First-principles data

crystal  space group  case  method  remark  ²⁵Mg Fermi contact term a$_{iso}$ [MHz]  anisotropic ²⁵Mg hyperfine coupling constant b (A∥ = a + 2b) [MHz]
MgO  Fm-3m  F on O's site next to interstitial H, charge +1, spin 1/2, about C3v symmetry, nucleus: Mg with 1 H at 2.00 Å and 6 O at 2.08 to 2.16 Å, 2.0 Å from the atom with the most spin  HSE06  this charge is never the stable one; the isotropic part lacks core polarization  3.46  -0.22